According to r²SCAN, Cd2OTe [#122] (remark: without LO-TO splitting) has a top zone-centre optical mode of 413 cm⁻¹.